{"compound": "initially bare W(110), then modified (added Cl: 10.6 per nm²)", "system": "recoil ejection of WCl from the surface, kick along the outward normal to the group WCl as a whole, which has 10 W-W bonds to the surface and whose W lies 2.38 Å below the highest atom, 0.85 nm² cell at 0 K, one trajectory after a recoil of 10.86 eV", "method": "r2SCAN molecular dynamics", "greatest force pulling the WCl back [eV/Å]": 4.52, "rise of the WCl at the greatest force [Å]": 1.38, "angle of its flight from the normal (as the WCl comes clear) [degrees]": 0, "kinetic energy of its lateral motion (as the WCl comes clear) [eV]": 0.00, "kinetic energy of its rotation and vibration (as the WCl comes clear) [eV]": 0.02, "kinetic energy of the slab (as the WCl comes clear) [eV]": 1.05}